DFT results

When the (001) surface of Fe2TeO6 [P42/mnm] (13.4 Å film) is calculated with PET-OMat-S (machine-learned potential) (remark: not the ground state), the surface formation energy is 1.3 J m⁻².
We ran MACE-MPA-0 (machine-learned potential) on a (11-20)-oriented trigonal Ag1 Cu1 In1 Sn1 surface [P3m1] (6.4 Å film) and found that its surface formation energy is 0.5 J m⁻².
We ran DFT (PBE) on a (0 0 1)-oriented CrB-type CaSi surface (11.7 Å film) and found that its surface formation energy is 0.8 J m⁻².
We ran DFT-LDA on a (11-20)-oriented rhombohedral Ni1 Si4 Ti1 surface [R-3m] (9.1 Å film) and found that its surface formation energy is 1.8 J m⁻².
We ran SevenNet-l3i5 (machine-learned potential) on a (0 0 1)-oriented monoclinic Co3 Cu2 surface [C2/m] (7.9 Å film) and found that its surface formation energy is 2.0 J m⁻².
When a (1 0 0)-oriented tetragonal Al2 Ni1 Ta1 surface [I-4m2] (5.7 Å film) is calculated with DFT (PBE), the surface formation energy is 1.9 J m⁻².
When a (0 0 1)-oriented rutile TiO₂ surface (5.9 Å film) is calculated with DFT (PBEsol), the surface formation energy is 1.1 J m⁻². In experiments on TiO2 (rutile, P42/mnm), the mean surface energy is 2.2 J/m² (calorimetry).
When a (1 1 0)-oriented cubic AlN surface [F-43m] (18.6 Å film) is calculated with DFT (r2SCAN), the surface formation energy is 2.5 J m⁻².